baddeleyite (zirconia), substitutional chlorine on the oxygen site paired with substitutional magnesium on the zirconium site (Cl_O–Mg_Zr), charge -2, spin 1/2, on the O site with 3 Zr at a mean 2.09 Å, about C1 symmetry, nucleus: Zr with 6 O at 2.12 to 2.29 Å and 1 Cl at 2.48 Å, with the most spin by PBEsol on HSE06 geometries (remark: hardly checked against measurements for such a metal; the orbital term is left out, and may be large; the isotropic part lacks core polarization) -> ⁹¹Zr anisotropic hyperfine coupling constant b (A∥ = a + 2b) -9.09 MHz
amorphous In-Ga-Zn-O (In:Ga:Zn = 4:1:1), O atom (bonded to 4 In; 3.52 Å from the defect) at an O vacancy with one H 4.0 Å away (charge -1; as H on metal; the missing O was bonded to 4 In; the metals nearest to the vacant site are In at 1.7 Å, In at 1.9 Å, In at 2.0 Å, Zn at 3.7 Å and Ga at 3.8 Å) by r2SCAN (remark: not checked against measurements; a learned potential made the glass; metals trap two of the electrons, and in HSE06 such forms are almost never as stable as charge +1; without the cell's charged background, about 0.2 eV higher per unit of positive charge; with the core hole its sign may differ) -> initial-state O 1s binding energy relative to the average for oxygen in the defect-free film 0.04 eV, defect-induced initial-state shift in the O 1s binding energy of the same atom -0.31 eV
reconstructed amorphous Si₃N₄ with NH₂ and NH, plus 6.9 HF per nm², recoil ejection of SiF2(NH2)(NH3) from the surface, kick along the outward normal to the group fragment of 1 Si, 2 F, 2 N and 5 H as a whole, which has 1 Si-N bond to the surface and whose Si lies 1.24 Å below the highest atom, 1.16 nm² cell at 0 K, one trajectory after a recoil of 7.98 eV, the departing fragment being the kicked atoms with any ligands that hung on them, less any that have broken away by r2SCAN molecular dynamics (remark: may be off, as the trajectory didn't conserve energy well; a learned potential made the glass) -> rise of the departing fragment at a time of 13.3 fs 0.50 Å, rise of the departing fragment at a time of 29.8 fs 1.04 Å, rise of the departing fragment at a time of 49.3 fs 1.52 Å, rise of the departing fragment at a time of 79.3 fs 2.00 Å, rise of the departing fragment at a time of 147.06 fs 2.50 Å, rise of the departing fragment at a time of 243.02 fs 3.00 Å
α-cristobalite SiO2(101) with 4.9 single silanols per nm², band of the Si-O stretch of O bonded to Hf and Si (mixed with the bend of OH bonded to Si; the higher in wavenumber of 2 such; one mode per cell) at the reacting site after the step Hf-O-H* + SiH(NMe2)3 → Hf-O-SiH(NMe2)2* + HNMe2 (earlier: HfCl4 binds at O-H and loses Cl as HCl, then H2O replaces the grafted group's Cl with OH, releasing HCl (three times)), 1.6 nm² cell by r2SCAN+rVV10 (remark: not checked against measurements; the product may have lower forms) -> infrared intensity per cell for polarization perpendicular to the surface 310 km/mol